First-principles data

* trigonal CdHgS₂ [P3m1], (11-20) face, 6.2 Å thin film: HSE12s computed band-gap energy 2.6 eV
* orthorhombic SnGeTe₃ [Ima2], Cu replacing Sn, on 1 of 6 sublattice sites: HSE density of states N(E) averaged over approximately EF ± 0.4 eV 0.144 states/eV per atom
* rhombohedral Si₆C [R3m], S replacing C (site 1 of 2), on 1 of 8 sublattice sites: r2SCAN+SOC (remark: doubtful: it includes the strain energy of another functional's geometry) ΔE_sub -2.5 eV
* TiTaMn, (110)-oriented slab, thickness ~11 Å, Hf replacing the outermost Mn atoms: HSE work function Φ 4.3 eV